[r2SCAN+DMFT at 600 K, paramagnetic] cubic O₆VY₃ (space group Ia-3), double counting: following, bands: r2scan, kelvin: 600: DMFT band gap in the paramagnetic phase = 1.8 eV, largest persistent on-site moment along one axis in the paramagnetic DMFT solution = 1.96 Bohr magnetons, largest equal-time local moment ⟨m_z²⟩^(1/2) from dynamical mean-field theory (DMFT) = 2.13 Bohr magnetons